Simulation summary

With r2SCAN, of the electrons alone, at long wavelengths, we obtain for K$_{2}$WSe$_{4}$ (potassium tetraselenotungstate) (space group Pnma) a Δn of 0.154 and an index of refraction (n) of 2.244.
With DFT-PBEsol, we obtain for PbCO3 (space group R3m) a magnetic moment of 0.00 μ_B/atom.